Q: What does HSE06 give for interstitial nitrogen near the interface between amorphous HfO2 and the underlying amorphous In3GaZn2O8 (0.6 Å into the amorphous In3GaZn2O8 from interface 2, bonded to 2 O at charge +3, bonded to 2 Hf + 1 In + 1 O at charge -1) (remark: one site in one model; shallow levels aren't counted; includes a wider rearrangement of the stack; a more oxidized form may be more stable)?
A: The q(EF = E_VBM), a-In3GaZn2O8 is 3 e and the charge state of lowest formation energy at the conduction band minimum of amorphous In3GaZn2O8 is 0.00 e.